DFT results

CuAu-ordered InGaP2 [P-4m2]; GGA-PBEsol; average volume per atom 23 Å3/atom
ordered InGa0.5Al0.5O3 [#146]; PW91; computed Eg^dir 2.347 eV